1. YGe [P21/m]: PET-OMat-S (machine-learned potential) highest phonon frequency at q = 0 for the cell used in the calculation 203.1 1/cm
2. Pb2SiGeC2 [P3m1]: LDA ΔE_f 0.8 eV/atom